DFT results

compound & symmetry & system & method & remark & result \\
\hline
O(2×1)/Mo(110) with threefold-hollow adsorption at θ_O = 0.5 & - & C atom (bonded to 3 H and S) of intact adsorbed MeSH, surface coverage 0.89 nm⁻² & r2SCAN on r2SCAN+rVV10 geometries & at best metastable, as a reacted form is lower & ground-state q$_{Bader}$(C) -0.14 e; Q$_{Bader}$ of C (final state, incl. core-hole charge) -1.13 e; adsorbate Bader electron gain in the core-hole state (overstates charge transfer) 0.56 \\
removal of one hydrogen atom from an isolated ZnHBr molecule to leave ZnBr & - & - & PBE0-D3(BJ)//ωB97X-D3(BJ) & not checked against measurements & dissociation energy at 0 K 3.18 eV \\
antipolar orthorhombic (Pbca) HfO2 with Nb on 6.25% of the cation sites and N on 3.12% of the anion sites & - & stress-free, one quasi-random Hf30Nb2O62N2 cell & PBEsol & not checked against measurements & shortest cell edge in the pseudocubic setting 4.983 Å; intermediate edge length of the pseudocubic cell 5.041 Å; longest pseudocubic axis 5.214 Å \\
a free-standing (011) film of 12 cation layers cut from polar orthorhombic (Pca21) HfO2 & - & polar axis c, bare & r2SCAN+rVV10 & not checked against measurements; it may have no barrier to the lower form; only metastable & vacuum level offset ΔE$_{vac}$ (positive polar face minus negative polar face) -3.03 eV \\
amorphous InGaZnO4 of low density (5.53 g/cm³) & - & O atom (neighbours Ga at 1.90 Å (which has 4 O), Ga at 1.95 Å (4 O), Ga at 1.98 Å (4 O); 2.73 Å from the defect) at an O vacancy holding one H (charge -1; as H on metal; the missing O was bonded to 1 Ga and 3 Zn; nearest metals Zn at 2.0 Å, Ga at 2.2 Å, Zn at 2.5 Å, Zn at 2.5 Å and Zn at 2.7 Å) & LAK ΔSCF on r2SCAN geometries & not checked against measurements; a learned potential made the glass; it may ionize in a larger cell; metals trap two of the electrons, and in HSE06 such forms are almost never as stable as charge +1; without the cell's charged background, about 0.2 eV higher per unit of positive charge & O 1s XPS binding energy shift vs. the mean over O atoms in the defect-free film 0.63 eV \\
the aqueous cleavage of the Y-O bond of Y(OH)F(H2O)-OY(OH)2(H2O) (a cluster model of Y2O3) by F⁻ & - & 3 further explicit waters, etchant at 1 mol/L, a path on which the metal first binds the new group & ωB97M-V/SMD//B3LYP-D4 & this method missed its lab check; includes the metal's uptake of water; the metal may hold too few waters; forms with a further bridge, which can be much lower, were left out & electronic complexation energy (reactant complex minus separated reactants) -124.2 kJ mol⁻¹; ΔE$_{elec}$ of TS1 (Y-F formation) vs. separated reactants -112.6 kJ mol⁻¹; ΔE$_{elec}$ (separated reactants → INT, bond intact, new metal-bound group other than H2O) -169.0 kJ mol⁻¹; ΔE(TS2, Y–O cleavage) relative to separated reactants -126.7 kJ mol⁻¹; product complex (PC) electronic energy relative to infinitely separated reactants -127.0 kJ mol⁻¹ \\
amorphous In-Zn oxide (In:Zn = 1:1) & - & Zn atom (bonded to 4 O at 1.94 to 2.09 Å) (the higher in coupling of 2 such), defect-free, quenched sample 1 & LAK on r2SCAN geometries & such values missed their lab check; a learned potential made the glass & C_Q (e²qQ/h) of ⁶⁷Zn 27.6 MHz \\
free-standing (011) slab of polar orthorhombic (Pca21) Hf$_{0.5}$Zr$_{0.5}$O$_2$ with 8 cation layers & - & [001] polar axis, Hf and Zr on alternating atomic planes, adsorption of 1 H$_2$O per face plus transfer of 1 H⁺ from the positive to the negative face in each 37 Å² cell & r2SCAN+rVV10 & not checked against measurements & effective coordination number (ECoN) of cation layer 7 from the positive polar face 6.7; effective coordination number (ECoN) of cation layer 8 from the positive polar face 5.8 \\
MoOCl$_4$ + AlH$_3$ → MoH(O)Cl$_3$ + AlH$_2$Cl (gas-phase ligand exchange) & - & - & PBE0-D3(BJ)//ωB97X-D3(BJ) & not checked against measurements & enthalpy change of the reaction at 298 K -109.5 kJ mol⁻¹ \\
substitutional N on the O site in amorphous In-Ga-O (In:Ga = 1:2) & - & on a threefold-coordinated O site with Ga (1.81, 1.86 Å) and In (2.06 Å) neighbors in the pristine host & r²SCAN & a learned potential made the glass; not checked against measurements, and a related check on crystals missed; the RPA puts such levels lower in energy; one site in one model & (-/+) level's depth below the conduction band minimum 0.73 eV \\
cobalt monosilicide (CoSi) & P2$_1$3 & isolated 0.44 nm thick (100) slab, 8 atomic planes, top and bottom Co/Si-terminated and truncated 0.87 Å above the next Co/Si plane & RPBE on rescaled r2SCAN geometries & the relaxation wasn't fully converged; functionals differ widely on its moments; a lower magnetic state may have been missed & DOS at E$_F$ 0.477 states/(eV atom) \\
free pair of neutral carbon and silicon atoms & - & lowest state found, referenced to the free atoms & scalar-relativistic CCSD(T) & not checked against measurements & interatomic potential at 0.3 Å 919.4 eV; interatomic potential at 0.35 Å 640.4 eV; interatomic potential at 0.4 Å 454.4 eV; interatomic potential at 0.45 Å 328.7 eV; interatomic potential at 0.5 Å 242.4 eV; interatomic potential at 0.6 Å 139.8 eV \\
the gas-phase protolysis ZnCl2 + HCOOH → Zn(HCOO)Cl + HCl & - & - & PBE0-D3(BJ)//ωB97X-D3(BJ) & the same calculation in ωB97M-V missed its lab check on activation energies; the saddle lies below the separated products & 298 K activation enthalpy for the singlet channel measured from the separated-reactant asymptote 7.4 kJ mol⁻¹ \\
nickel (Ni) & Fm-3m & pure shear stress on the (110) plane in the [1-10] direction & PBEsol & - & shear component of the Cauchy stress at an imposed shear strain of 1.4% 0.96 GPa; shear component of the Cauchy stress at an imposed shear strain of 3.5% 2.39 GPa; shear component of the Cauchy stress at an imposed shear strain of 7% 4.49 GPa; shear component of the Cauchy stress at an imposed shear strain of 10.5% 6.14 GPa; shear component of the Cauchy stress at an imposed shear strain of 14% 7.22 GPa; shear component of the Cauchy stress at an imposed shear strain of 17.5% 7.57 GPa \\
H-transfer step from adsorbed H$_2$O to the Cu(111) surface, H$_2$O* → OH* + H* & - & - & non-spin-polarized r2SCAN+rVV10//rev-vdW-DF2 in VASP & the same calculation in rev-vdW-DF2 missed its lab check; these minima needn't be the lowest & activation barrier of the forward step, referenced to the local minimum just before the saddle point 1.167 eV; reverse E$_a$ from the product-side minimum next to the TS 1.307 eV \\
gas-phase dissociative ionization e⁻ + GaMeEt → GaEt⁺ + CH3 + 2 e⁻ & - & - & r2SCAN-D4//ωB97X-D3(BJ) & not checked against measurements & 0 K thermochemical limit for the reaction 8.74 eV \\